First-principles data

With HSE06 (relaxed in HSE06), we obtain for hydrogen interstitial in low-density a-InGaZnO₄ with a density of 4.75 g cm⁻³ (168-atom sample no. 1) (remark: a learned potential made the glass; the activation energy is too high, to judge by measurements) a long-range migration barrier from the deepest site (charge +1) of 1.20 eV.
With HSE, we obtain for interstitial H in amorphous Ga-Zn oxide (Ga:Zn = 5:1) (174-atom sample no. 3) (remark: a learned potential made the glass; the activation energy is too high, to judge by measurements) a long-range migration barrier from the deepest site (charge +1) of 1.52 eV.
With DD-PBE0, we obtain for amorphous indium gallium zinc oxide (In:Ga:Zn = 2:1:1 in atomic ratio) with interstitial hydrogen (171-atom sample no. 5) (remark: a learned potential made the glass; the activation energy is too high, to judge by measurements) a long-range migration barrier from the deepest site (charge +1) of 1.67 eV.
Calculations on interstitial H in non-crystalline In-Zn oxide of metal ratio In:Zn = 5:1 (mean over samples) with r²SCAN (remark: a learned potential made the glass; the activation energy is too high, to judge by measurements) yield a long-range migration barrier from the deepest site (charge +1) of 1.26 eV.
Calculations on interstitial H in non-crystalline In-Zn oxide of metal ratio In:Zn = 2:1 (168-atom sample no. 6) with HISS (remark: a learned potential made the glass; the activation energy is too high, to judge by measurements) yield a long-range migration barrier from the deepest site (charge +1) of 1.17 eV.
Calculations on amorphous indium gallium zinc oxide (In:Ga:Zn = 1:1:2 in atomic ratio) with interstitial hydrogen (162-atom sample no. 6) with DD-PBE0 (remark: a learned potential made the glass; the activation energy is too high, to judge by measurements) yield a long-range migration barrier from the deepest site (charge +1) of 1.34 eV.
With r²SCAN, we obtain for interstitial H in amorphous Ga-Zn oxide (Ga:Zn = 1:1) (162-atom sample no. 6) (remark: a learned potential made the glass; the activation energy is too high, to judge by measurements) a long-range migration barrier from the deepest site (charge +1) of 1.27 eV.
With r²SCAN, we obtain for missing oxygen atom in amorphous In-Ga-Zn oxide with In, Ga and Zn in the atomic ratio 1:4:1 (174-atom sample no. 8) (remark: a learned potential made the glass; not checked against measurements) a long-range migration barrier from the deepest site (charge +2) of 1.21 eV.
Calculations on missing oxygen atom in amorphous In-Ga-Zn oxide with In, Ga and Zn in the atomic ratio 1:3:6 (154-atom sample no. 8) with HSE (remark: a learned potential made the glass; not checked against measurements) yield a long-range migration barrier from the deepest site (charge +2) of 1.08 eV.
With DD-PBE0, we obtain for interstitial H in amorphous In-Ga-Zn oxide (In:Ga:Zn = 2:1:2) (161-atom sample no. 7) (remark: a learned potential made the glass; the activation energy is too high, to judge by measurements) a long-range migration barrier from the deepest site (charge +1) of 1.44 eV.
Calculations on an O vacancy in amorphous Ga-Zn oxide (Ga:Zn = 2:1) (168-atom sample no. 3) with r²SCAN (remark: a learned potential made the glass; not checked against measurements) yield a long-range migration barrier from the deepest site (charge +2) of 1.81 eV.
Calculations on an O vacancy in amorphous In-Ga-Zn oxide (In:Ga:Zn = 3:1:1) (168-atom sample no. 8) with r²SCAN (remark: a learned potential made the glass; not checked against measurements) yield a long-range migration barrier from the deepest site (charge +2) of 1.44 eV.
Calculations on amorphous indium gallium zinc oxide (In:Ga:Zn = 1:3:2 in atomic ratio) with interstitial hydrogen (168-atom sample no. 2) with HISS (remark: a learned potential made the glass; the activation energy is too high, to judge by measurements) yield a long-range migration barrier from the deepest site (charge +1) of 1.45 eV.